{"compound": "LiSrSb", "space_group": "P4/nmm", "method": "GAM", "elastic tensor component C13 [GPa]": 17.34, "elastic tensor component C33 [GPa]": 42.46, "elastic tensor component C44 [GPa]": 22.71, "Poisson's ratio (Voigt–Reuss–Hill average)": 0.197, "longitudinal acoustic velocity (polycrystalline average) [km s⁻¹]": 3.736, "v_t (polycrystal) [km s⁻¹]": 2.294}
{"compound": "intermetallic Ba₂Rh", "space_group": "P3̄m1, trigonal", "method": "DFT (PBEsol)", "elastic tensor component C13 [GPa]": 5.02, "elastic tensor component C33 [GPa]": 13.85, "elastic tensor component C44 [GPa]": 2.29, "direction-averaged Drude plasma frequency [eV]": 3.094, "in-plane Drude plasma frequency [eV]": 3.122, "ħω_p,c [eV]": 3.036}
{"compound": "intermetallic TiNbIn₂", "space_group": "P4/mmm, tetragonal", "method": "DFT (PBEsol)", "elastic tensor component C13 [GPa]": 94.57, "elastic tensor component C33 [GPa]": 185.8, "elastic tensor component C44 [GPa]": 89.23, "direction-averaged Drude plasma frequency [eV]": 4.227, "in-plane Drude plasma frequency [eV]": 4.295, "ħω_p,c [eV]": 4.086}
{"compound": "magnesium silver telluride (MgAg₂Te₂)", "space_group": "P3̄m1, trigonal", "method": "DFT (r2SCAN)", "elastic tensor component C13 [GPa]": 35.28, "elastic tensor component C33 [GPa]": 98.58, "elastic tensor component C44 [GPa]": 26.99, "Poisson's ratio (Voigt–Reuss–Hill average)": 0.324, "longitudinal acoustic velocity (polycrystalline average) [km s⁻¹]": 3.532, "v_t (polycrystal) [km s⁻¹]": 1.803}
{"compound": "intermetallic YPt₂Zn", "space_group": "P4/mmm, tetragonal", "method": "hybrid DFT (HSE06)", "elastic tensor component C13 [GPa]": 116.4, "elastic tensor component C33 [GPa]": 204.8, "elastic tensor component C44 [GPa]": 29.51, "Poisson's ratio (Voigt–Reuss–Hill average)": 0.379, "longitudinal acoustic velocity (polycrystalline average) [km s⁻¹]": 3.773, "v_t (polycrystal) [km s⁻¹]": 1.666}
{"compound": "MgBe5S2Te4", "space_group": "P3m1", "method": "DFT (PBEsol)", "elastic tensor component C13 [GPa]": 30.18, "elastic tensor component C33 [GPa]": 140.2, "elastic tensor component C44 [GPa]": 19.65, "Poisson's ratio (Voigt–Reuss–Hill average)": 0.290, "longitudinal acoustic velocity (polycrystalline average) [km s⁻¹]": 4.850, "v_t (polycrystal) [km s⁻¹]": 2.639}
{"compound": "SrMn2Bi2", "space_group": "P-3m1", "method": "DFT (PBEsol)", "remark": "not the ground state", "elastic tensor component C13 [GPa]": 28.10, "elastic tensor component C33 [GPa]": 63.47, "elastic tensor component C44 [GPa]": 16.01, "maximum site-projected spin moment [Bohr magnetons]": 4.104, "Poisson's ratio (Voigt–Reuss–Hill average)": 0.322, "longitudinal acoustic velocity (polycrystalline average) [km s⁻¹]": 2.406}
{"compound": "Cs2GeCl5I", "space_group": "I4mm", "method": "BEEF-vdW", "elastic tensor component C13 [GPa]": 7.61, "elastic tensor component C33 [GPa]": 11.98, "elastic tensor component C44 [GPa]": 6.30, "Poisson's ratio (Voigt–Reuss–Hill average)": 0.285, "longitudinal acoustic velocity (polycrystalline average) [km s⁻¹]": 2.235, "v_t (polycrystal) [km s⁻¹]": 1.225}
{"compound": "Ba₂H₂Se", "space_group": "I4/mmm, tetragonal", "method": "WC", "elastic tensor component C13 [GPa]": 22.65, "elastic tensor component C33 [GPa]": 62.41, "elastic tensor component C44 [GPa]": 15.14, "Poisson's ratio (Voigt–Reuss–Hill average)": 0.289, "longitudinal acoustic velocity (polycrystalline average) [km s⁻¹]": 3.536, "v_t (polycrystal) [km s⁻¹]": 1.926}
{"compound": "intermetallic ScAgGa", "space_group": "P6̄m2, hexagonal", "method": "hybrid DFT (HSE06)", "elastic tensor component C13 [GPa]": 47.56, "elastic tensor component C33 [GPa]": 125.0, "elastic tensor component C44 [GPa]": 45.68, "Poisson's ratio (Voigt–Reuss–Hill average)": 0.254, "longitudinal acoustic velocity (polycrystalline average) [km s⁻¹]": 4.918, "v_t (polycrystal) [km s⁻¹]": 2.823}
{"compound": "sodium aluminum bismuth hydride (NaAlBiH)", "space_group": "P6₃mc, hexagonal", "method": "DFT (PBEsol)", "elastic tensor component C13 [GPa]": 11.11, "elastic tensor component C33 [GPa]": 30.15, "elastic tensor component C44 [GPa]": 12.17, "Poisson's ratio (Voigt–Reuss–Hill average)": 0.239, "longitudinal acoustic velocity (polycrystalline average) [km s⁻¹]": 3.175, "v_t (polycrystal) [km s⁻¹]": 1.860}
{"compound": "lithium iridium sulfide (LiIrS₂)", "space_group": "P3̄m1, trigonal", "method": "DFT (PBEsol)", "elastic tensor component C13 [GPa]": 38.67, "elastic tensor component C33 [GPa]": 88.84, "elastic tensor component C44 [GPa]": 31.19, "Poisson's ratio (Voigt–Reuss–Hill average)": 0.262, "longitudinal acoustic velocity (polycrystalline average) [km s⁻¹]": 4.459, "v_t (polycrystal) [km s⁻¹]": 2.532}
{"compound": "ordered Mg₀.₅Hg₀.₅BeTe₂", "space_group": "P3m1, trigonal", "method": "DFT (PBEsol)", "elastic tensor component C13 [GPa]": 29.17, "elastic tensor component C33 [GPa]": 108.2, "elastic tensor component C44 [GPa]": 9.29, "Poisson's ratio (Voigt–Reuss–Hill average)": 0.341, "longitudinal acoustic velocity (polycrystalline average) [km s⁻¹]": 3.447, "v_t (polycrystal) [km s⁻¹]": 1.691}
{"compound": "intermetallic MgZr₂Rh", "space_group": "P4mm, tetragonal", "method": "DFT (PBEsol)", "elastic tensor component C13 [GPa]": 70.97, "elastic tensor component C33 [GPa]": 123.0, "elastic tensor component C44 [GPa]": 69.16, "direction-averaged Drude plasma frequency [eV]": 3.552, "in-plane Drude plasma frequency [eV]": 3.749, "ħω_p,c [eV]": 3.121}
{"compound": "cesium zinc antimonide (CsZnSb)", "space_group": "P6̄m2, hexagonal", "method": "DFT (PBEsol)", "elastic tensor component C13 [GPa]": 7.13, "elastic tensor component C33 [GPa]": 39.06, "elastic tensor component C44 [GPa]": 11.24, "Poisson's ratio (Voigt–Reuss–Hill average)": 0.232, "longitudinal acoustic velocity (polycrystalline average) [km s⁻¹]": 3.154, "v_t (polycrystal) [km s⁻¹]": 1.862}
{"compound": "intermetallic Pd₂CuSn", "space_group": "I4/mmm, tetragonal", "method": "DFT (PBEsol)", "elastic tensor component C13 [GPa]": 156.5, "elastic tensor component C33 [GPa]": 202.7, "elastic tensor component C44 [GPa]": 69.30, "Poisson's ratio (Voigt–Reuss–Hill average)": 0.376, "longitudinal acoustic velocity (polycrystalline average) [km s⁻¹]": 4.581, "v_t (polycrystal) [km s⁻¹]": 2.044}